Simulation summary

## CdS (Cm), P atom occupying a S lattice site (P_S) (site 4 of 6), 1 in every 24 substituted
DFT (PBEsol) results
remark: doubtful: the moment doesn't fit the electron count, so bands are partly filled on this k-mesh
calculated max. energy gap near EF: 0.718 eV
calculated energy gap between occupied and unoccupied states: 0.000 eV
experiment: undoped CdS (phase not stated): band gap = 2.4 eV (bulk crystal)

## Ga₄AlN₃P₂ (C2), In atom occupying a Ga lattice site (In_Ga) (4-fold site), 1 in every 12 substituted
DFT (PBEsol) results
ΔE_sub: 1.0 eV